According to r2SCAN meta-GGA, FeS2 [Pnnm] (constrained to the FeSe2 lattice) has a lowest ω_opt(Γ) (< 0 if imaginary) of 156.9 cm-1.
At the r²SCAN+D3(BJ) level, C6H12N4O8Sn [P-1] shows a lowest ω_opt(Γ) (< 0 if imaginary) of 15.12 cm-1, a mean high-frequency relative permittivity of 2.560 and a long-wavelength refractive index n∞ averaged over polarisation directions of 1.600.
According to SevenNet-0 (machine-learned potential), Bi4GeSe3 [P2/c] (remark: doubtful: it relaxed to a cell whose proportions differ from the given one's by over 8%) has a lowest ω_opt(Γ) (< 0 if imaginary) of -35.50 cm-1.
According to DFT (PBEsol), SrNi2Pb2 [I4/mmm] has a lowest ω_opt(Γ) (< 0 if imaginary) of -48.89 cm-1.
According to HSE12s, EuMg5 [P6/mmm] has a lowest ω_opt(Γ) (< 0 if imaginary) of 60.00 cm-1.
According to DFT (PBEsol), Ti5Co6Cu [Immm] has a lowest ω_opt(Γ) (< 0 if imaginary) of 121.1 cm-1.
According to MACE-MPA-0 (machine-learned potential), Ag4Si3 [I4mm] has a lowest ω_opt(Γ) (< 0 if imaginary) of -49.11 cm-1.
According to DFT (PBEsol), double perovskite Cs2AgAsCl6 (constrained to the Cs2AgSbCl6 lattice) has a lowest ω_opt(Γ) (< 0 if imaginary) of 39.98 cm-1, a mean high-frequency relative permittivity of 4.864, a long-wavelength refractive index n∞ averaged over polarisation directions of 2.205 and a birefringence n∥ − n⊥ relative to the optic axis of 0.000.
At the SevenNet-0 (machine-learned potential) level, PtCuO2 [P2/m] shows a lowest ω_opt(Γ) (< 0 if imaginary) of -30.80 cm-1.
At the PET-OMat-S (machine-learned potential) level, RuAgCo2Al4 [I4/mmm] shows a lowest ω_opt(Γ) (< 0 if imaginary) of 113.8 cm-1.
At the DFT (PBEsol) level, KLaIn2Cl6 [R3] shows a lowest ω_opt(Γ) (< 0 if imaginary) of 43.29 cm-1.
At the DFT (PBEsol) level, Co3GaGe2 [P6/mmm] shows a lowest ω_opt(Γ) (< 0 if imaginary) of 125.7 cm-1.
At the r2SCAN meta-GGA level, Rh2Ni7 [Fmmm] shows a lowest ω_opt(Γ) (< 0 if imaginary) of 145.5 cm-1.
At the PET-OMat-S (machine-learned potential) level, NbRuCoIr [F-43m] shows a lowest ω_opt(Γ) (< 0 if imaginary) of -53.72 cm-1.
According to DFT (PBEsol), Pd8Li [I4/mmm] has a lowest ω_opt(Γ) (< 0 if imaginary) of 120.3 cm-1.
At the rVV10 level, C20H20F6O4PS12 [P-1] (P = 1.5 GPa) shows a lowest ω_opt(Γ) (< 0 if imaginary) of 39.39 cm-1.
At the HSE06 hybrid DFT level, ScIrCoB2 [I-4m2] shows a lowest ω_opt(Γ) (< 0 if imaginary) of 193.4 cm-1.
According to PET-OMat-S (machine-learned potential), Pd4AuCuSn4 [Pm] has a lowest ω_opt(Γ) (< 0 if imaginary) of 22.12 cm-1.
At the SevenNet-l3i5 (machine-learned potential) level, Y2OsPt3Si4 [P-4m2] shows a lowest ω_opt(Γ) (< 0 if imaginary) of 55.74 cm-1.
According to SevenNet-l3i5 (machine-learned potential), IrCuC4 [Cmmm] has a lowest ω_opt(Γ) (< 0 if imaginary) of -306.8 cm-1.
According to MACE-MPA-0 (machine-learned potential), Nb2Hf2C3 [R3m] has a lowest ω_opt(Γ) (< 0 if imaginary) of 69.06 cm-1.
According to PET-OMAD-S+D3(BJ) (machine-learned potential), C4H6O2S2 [P-1] has a lowest ω_opt(Γ) (< 0 if imaginary) of 46.32 cm-1.
At the PET-OMat-S (machine-learned potential) level, VFe2Ge [I4/mmm] shows a lowest ω_opt(Γ) (< 0 if imaginary) of 148.3 cm-1.
According to MACE-MPA-0 (machine-learned potential), Ni2SiGe [Fm-3m] (at 4 GPa) has a lowest ω_opt(Γ) (< 0 if imaginary) of 101.6 cm-1.
According to PET-OMat-S (machine-learned potential), CrMn2Cu [Fm-3m] has a lowest ω_opt(Γ) (< 0 if imaginary) of 178.2 cm-1.
At the CHGNet 0.3.0 (machine-learned potential) level, hcp Ru (-0.8% (0001) biaxial strain) shows a lowest ω_opt(Γ) (< 0 if imaginary) of 56.14 cm-1.
According to PET-OMat-S (machine-learned potential), NiRu4 [I4/mmm] has a lowest ω_opt(Γ) (< 0 if imaginary) of 101.8 cm-1.
According to PET-OMAD-S (machine-learned potential), BaTeBr [Immm] has a lowest ω_opt(Γ) (< 0 if imaginary) of -27.77 cm-1.
At the CHGNet 0.3.0 (machine-learned potential) level, BaSc2FeO6 [R-3] shows a lowest ω_opt(Γ) (< 0 if imaginary) of -41.94 cm-1.
According to SevenNet-0 (machine-learned potential), Cs2BaCd2Te4 [C2/m] has a lowest ω_opt(Γ) (< 0 if imaginary) of 24.87 cm-1.
According to SevenNet-0 (machine-learned potential), BaSrSn2Cl12 [R-3m] has a lowest ω_opt(Γ) (< 0 if imaginary) of -26.65 cm-1.
According to rVV10, Sn2Se3 [R-3m] has a lowest ω_opt(Γ) (< 0 if imaginary) of 19.18 cm-1.